Relaxed structures from a DFT study of one Ti atom on free-standing monolayer 1H-MoTe2 with one Te vacancy in the upper face

They can include metastable forms and reference structures, such as a clean host or a free molecule. Learned potentials proposed many of the starting structures, and made any amorphous part.

A slab (Mo21Te41Ti), relaxed in r2SCAN+rVV10:
63
Lattice="15.928 3.0653 0 -10.6187 12.2614 0 0 0 18" pbc="T T F"
Te 12.173 2.95 7.045
Te -6.906 12.177 7.032
Te -0.002 6.246 7.076
Te 8.967 9.13 7.117
Te 1.65 9.156 7.112
Te -1.762 3.016 7.188
Te 1.767 3.022 7.208
Te 5.278 3.068 7.21
Te 8.739 3.06 7.199
Te -3.49 6.06 7.204
Te 10.585 6.073 7.222
Te 3.531 6.182 7.22
Te 7.028 6.195 7.219
Te -5.229 9.11 7.19
Te -1.812 9.16 7.186
Te -3.546 12.234 7.197
Te -0.142 12.179 7.173
Te 3.308 12.259 7.194
Te 7.276 12.298 7.205
Te 5.314 9.423 7.309
Mo 2.293 0.882 8.999
Mo -0.003 1.97 8.998
Mo 10.501 4.027 9.003
Ti 13.575 3.991 9.001
Mo 3.539 4.119 9.001
Mo 7.011 4.117 9.002
Mo 0.003 4.453 8.999
Mo -5.252 7.066 9.002
Mo -1.734 7.136 9.001
Mo 12.359 7.1 9.001
Mo 1.716 7.183 9.001
Mo 8.843 7.166 9.002
Mo 5.275 7.255 9.002
Mo -0.062 10.142 9.002
Mo -3.53 10.177 9.002
Mo 3.199 10.183 9.002
Mo 7.423 10.202 9.002
Mo -6.854 10.288 9.001
Mo 5.296 11.811 9.002
Mo 1.498 13.242 9.003
Mo -5.294 13.263 9.001
Mo -1.832 13.266 9.003
Te 5.289 14.671 8.998
Te 5.314 9.422 10.695
Te -1.76 3.014 10.81
Te 1.765 3.02 10.79
Te 5.276 3.067 10.793
Te 8.739 3.06 10.807
Te -3.489 6.06 10.798
Te 10.586 6.073 10.782
Te 3.53 6.182 10.783
Te 7.028 6.195 10.786
Te -5.23 9.111 10.813
Te -1.812 9.159 10.818
Te -3.547 12.234 10.807
Te -0.142 12.178 10.832
Te 3.308 12.259 10.811
Te 7.276 12.298 10.798
Te -0.002 6.243 10.924
Te 8.968 9.13 10.887
Te 1.65 9.155 10.892
Te 12.176 2.95 10.96
Te -6.909 12.177 10.968

A slab (Mo21Te41Ti, net moment 2 μB), relaxed in r2SCAN+rVV10:
63
Lattice="15.928 3.0653 0 -10.6187 12.2614 0 0 0 18" pbc="T T F"
Te -1.752 2.998 7.145
Te 1.714 2.999 7.146
Te 8.834 3.052 7.121
Te 12.436 3.051 7.147
Te -3.55 6.117 7.123
Te 3.516 6.121 7.12
Te 7.061 6.122 7.117
Te -1.788 9.187 7.121
Te 1.751 9.195 7.123
Te 8.833 9.193 7.121
Te -7.165 12.249 7.146
Te -3.565 12.248 7.123
Te 3.551 12.312 7.146
Te 7.031 12.313 7.148
Te 5.262 3.04 7.236
Te -0.018 6.082 7.243
Te 10.63 6.105 7.235
Te -5.361 9.206 7.243
Te 5.291 9.221 7.235
Te 0.014 12.271 7.243
Ti 5.293 15.317 7.762
Mo 7.112 4.108 8.94
Mo -5.325 7.069 8.948
Mo 5.291 7.085 8.94
Mo -1.852 7.179 8.949
Mo 1.815 7.181 8.948
Mo 8.78 7.173 8.94
Mo -3.494 10.246 8.95
Mo -1.853 13.311 8.949
Mo -0.019 3.949 8.994
Mo 10.608 3.969 8.964
Mo -3.457 4.125 8.965
Mo 3.422 4.127 8.963
Mo -0.018 10.134 8.95
Mo -7.208 10.273 8.994
Mo 3.43 10.272 8.966
Mo 7.152 10.27 8.964
Mo -5.337 13.164 8.966
Mo 1.861 13.337 8.995
Mo 1.945 1.123 9.076
Mo 13.948 4.189 9.075
Mo 5.289 13.051 9.076
Te 5.291 15.317 10.591
Te 5.276 3.05 10.672
Te -0.019 6.12 10.679
Te 10.614 6.112 10.672
Te -5.328 9.187 10.68
Te 5.292 9.204 10.672
Te -0.019 12.252 10.681
Te 8.808 3.054 10.774
Te -3.557 6.137 10.779
Te 3.531 6.143 10.773
Te 7.061 6.122 10.759
Te -1.788 9.186 10.779
Te 1.738 9.178 10.78
Te 8.845 9.169 10.773
Te -3.545 12.245 10.78
Te 12.312 3.037 10.879
Te -1.8 3.113 10.882
Te 1.765 3.116 10.88
Te -7.041 12.233 10.883
Te 3.476 12.214 10.883
Te 7.105 12.21 10.879
